First-principles data

bixbyite Y2O3, N(O)–Si(Y) pair, S = 1/2 center of charge -1 and roughly C1 symmetry, on the Y site coordinated by 6 O at 2.28 Å on average | PBEsol on HSE06 geometries (remark: this charge is never the stable one) | net spin on all the N atoms: 0.00 electrons | net spin on all the O atoms: 0.39 electrons | net spin on all the Si atoms: 0.01 electrons | net spin on all the Y atoms: 0.60 electrons
beta-Si3N4 [P63/m], Pb(Si) defect, q = -1, S = 1/2, approximate Cs symmetry | DD-PBE0 on HSE06 geometries (remark: this charge is never the stable one) | net spin on all the N atoms: 0.65 electrons | net spin on all the Pb atoms: 0.29 electrons | net spin on all the Si atoms: 0.06 electrons
Si2N2O [Cmc21], Sc(Si) defect, charge state 0, total spin 1/2, approximate point group C1 | DD-PBE0 on HSE06 geometries | net spin on all the N atoms: 0.94 electrons | net spin on all the O atoms: 0.06 electrons | net spin on all the Sc atoms: -0.01 electrons | net spin on all the Si atoms: 0.00 electrons
monoclinic ZrO2, N(O)–Sc(Zr) pair, S = 1/2 center of charge +1 and roughly C1 symmetry, on the O site coordinated by 3 Zr at 2.09 Å on average | PBEsol on HSE06 geometries | net spin on all the N atoms: 0.71 electrons | net spin on all the O atoms: 0.26 electrons | net spin on all the Sc atoms: 0.00 electrons | net spin on all the Zr atoms: 0.03 electrons